Computed values

According to PBEsol+DMFT, cubic TiMn3Co4 (No. 229) has a largest lasting magnetic moment of any d shell in the paramagnetic regime of 3.346 Bohr magnetons and a max. instantaneous d moment of 3.546 Bohr magnetons.

At the HSE06 hybrid DFT level, tetragonal TaCoCuAl(110) surface (No. 99) (8.0 Å thin film) shows a calculated E_gap of 0.00 eV.

According to MACE-MPA-0 (machine-learned potential), tetragonal Ag2CuSbSe4 (No. 121) has a Hill shear modulus of 10.66 GPa, an aggregate Young's modulus Y (VRH) of 29.68 GPa, an elastic constant C11 of 52.38 GPa, an elastic constant C12 of 38.95 GPa, an elastic constant C13 of 42.61 GPa and an elastic constant C33 of 62.27 GPa.

According to DFT (PBEsol), a neutral Cr antisite on the Li site (Cr(Li)) (site 2 of 2) in orthorhombic Li5CrCl8 (No. 65) (pure-element reservoirs, 28-atom supercell) has a formation energy of 3.43 eV.